AuSn3Sb (P21/c), (010) surface, 4.5 Å film
functional: rev-vdW-DF2
remark: doubtful: it includes the strain energy of another functional's geometry
γ$_{surf}$: 0.40 J m-2

trigonal BaSrPt (P3m1, no. 156), (11$\bar{2}$0) surface plane, 11.0-Å-thick slab
functional: rev-vdW-DF2
remark: doubtful: it includes the strain energy of another functional's geometry
γ$_{surf}$: 0.60 J m-2

orthorhombic tungsten diarsenide (Cmc2$_1$, no. 36), (010) surface plane, 5.9-Å-thick slab
functional: PET-OMat-S (machine-learned potential)
γ$_{surf}$: 0.68 J m-2

trigonal Ru$_3$Ir$_2$Ni (P3m1, no. 156), (11$\bar{2}$0) surface plane, 4.0-Å-thick slab
functional: r2SCAN+rVV10
remark: doubtful: it includes the strain energy of another functional's geometry
γ$_{surf}$: 3.53 J m-2

tetragonal RhPtNiAl$_3$ (P4mm, no. 99), (110) surface plane, 6.2-Å-thick slab
functional: DFT (PBEsol)
γ$_{surf}$: 1.71 J m-2

tetragonal Hf$_5$Co$_4$Zn (P4/mmm, no. 123), (110) surface plane, 6.7-Å-thick slab
functional: MACE-MPA-0 (machine-learned potential)
γ$_{surf}$: 1.64 J m-2

monoclinic Fe$_2$Ir$_5$Ni$_2$ (C2/m, no. 12), (110) surface plane, 10.6-Å-thick slab
functional: PET-OMat-S (machine-learned potential)
remark: not the ground state
γ$_{surf}$: 2.68 J m-2

hexagonal La$_2$AuZnSi$_2$ (P$\bar{6}$m2, no. 187), (11$\bar{2}$0) surface plane, 10.6-Å-thick slab
functional: r2SCAN+SOC
γ$_{surf}$: 1.30 J m-2

monoclinic ordered Ga$_{0.6}$Al$_{0.4}$P (C2, no. 5), (100) surface plane, 17.2-Å-thick slab
functional: DFT-LDA
remark: doubtful: it includes the strain energy of another functional's geometry
γ$_{surf}$: 1.52 J m-2

tetragonal PtPd$_4$ (I4/m, no. 87), (110) surface plane, 4.3-Å-thick slab
functional: HSE12s
remark: doubtful: it includes the strain energy of another functional's geometry
γ$_{surf}$: 1.51 J m-2

orthorhombic Mg$_3$S$_2$Se (Immm, no. 71), (100) surface plane, 7.4-Å-thick slab
functional: DFT (PBEsol)
γ$_{surf}$: 0.88 J m-2

tetragonal Ru$_4$Ir$_4$Ni (I4/mmm, no. 139), (001) surface plane, 3.8-Å-thick slab
functional: HSE06 hybrid DFT
remark: doubtful: it includes the strain energy of another functional's geometry
γ$_{surf}$: 3.21 J m-2

tetragonal Co$_2$NiAl$_5$ (I4mm, no. 107), (100) surface plane, 5.9-Å-thick slab
functional: HSE12
remark: doubtful: it includes the strain energy of another functional's geometry
γ$_{surf}$: 1.54 J m-2

tetragonal Sc$_5$AuCu$_4$ (P4/mmm, no. 123), (101) surface plane, 12.7-Å-thick slab
functional: r2SCAN meta-GGA
γ$_{surf}$: 1.63 J m-2

cubic Fr$_3$IrF$_6$ (Fm$\bar{3}$m, no. 225), (110) surface plane, 13.6-Å-thick slab
functional: HSE06 hybrid DFT
remark: doubtful: the cells may differ in a second way, such as a distortion that only some of them made, so their differences needn't come from the stated change
γ$_{surf}$: 0.17 J m-2

tetragonal Hf$_3$Al$_2$ (P4$_2$/mnm, no. 136), (100) surface plane, 15.0-Å-thick slab
functional: mBEEF
remark: doubtful: it includes the strain energy of another functional's geometry
γ$_{surf}$: 2.01 J m-2

tetragonal Ti$_3$RuPd$_4$ (P4/mmm, no. 123), (110) surface plane, 4.5-Å-thick slab
functional: r2SCAN meta-GGA
γ$_{surf}$: 1.80 J m-2

tetragonal TiMoCu (P4/nmm, no. 129), (100) surface plane, 7.8-Å-thick slab
functional: DFT (PBEsol)
γ$_{surf}$: 2.79 J m-2

monoclinic Pd$_2$NiTe$_4$ (C2/m, no. 12), (110) surface plane, 7.6-Å-thick slab
functional: DFT (PBEsol)
γ$_{surf}$: 0.50 J m-2

Mg2Sn2GeO8 (C2/m), (100) surface, 5.0 Å film
functional: DFT (PBEsol)
γ$_{surf}$: 0.60 J m-2

Sn3SeTe2 (P-3m1), (11-20) surface, 6.5 Å film
functional: MACE-MPA-0 (machine-learned potential)
γ$_{surf}$: 0.39 J m-2

tetragonal MgScNi (P4/mmm, no. 123), (101) surface plane, 9.1-Å-thick slab
functional: vdW-DF2
remark: doubtful: it includes the strain energy of another functional's geometry
γ$_{surf}$: 1.17 J m-2

rhombohedral Rh$_4$NiSi$_2$ (R$\bar{3}$m, no. 166), (0001) surface plane, 13.1-Å-thick slab
functional: DFT (PBEsol)
γ$_{surf}$: 2.07 J m-2

rhombohedral Ti$_3$CoS$_6$ (R$\bar{3}$, no. 148), (11$\bar{2}$0) surface plane, 5.7-Å-thick slab
functional: r2SCAN meta-GGA
γ$_{surf}$: 0.73 J m-2

cubic CmAs (Fm$\bar{3}$m, no. 225), (001) surface plane, 11.6-Å-thick slab
functional: DFT-LDA
remark: doubtful: it includes the strain energy of another functional's geometry
γ$_{surf}$: 4.67 J m-2

Zr3NbC2N2 (R-3m), (11-20) surface, 4.8 Å film
functional: HSE06 hybrid DFT
remark: doubtful: it includes the strain energy of another functional's geometry
γ$_{surf}$: 3.28 J m-2

monoclinic Pt$_3$Ni$_7$ (C2/m, no. 12), (100) surface plane, 12.8-Å-thick slab
functional: PET-OMat-S (machine-learned potential)
γ$_{surf}$: 2.16 J m-2

LaFeCN (P4/nmm), (100) surface, 5.4 Å film
functional: r2SCAN meta-GGA
γ$_{surf}$: 1.46 J m-2

monoclinic BaLa$_5$Sb$_6$ (C2/m, no. 12), (010) surface plane, 13.9-Å-thick slab
functional: MACE-MPA-0 (machine-learned potential)
γ$_{surf}$: 0.89 J m-2

tetragonal LuCo$_2$Ge$_2$ (I4/mmm, no. 139), (100) surface plane, 3.9-Å-thick slab
functional: DFT (PBEsol)
γ$_{surf}$: 1.84 J m-2

LaTaO4 (Cmc21), (110) surface, 3.8 Å film
functional: r2SCAN meta-GGA
γ$_{surf}$: 0.83 J m-2

trigonal BaCoO$_2$ (P3$_1$21, no. 152), (10$\bar{1}$0) surface plane, 11.5-Å-thick slab
functional: DFT (PBEsol)
γ$_{surf}$: 0.77 J m-2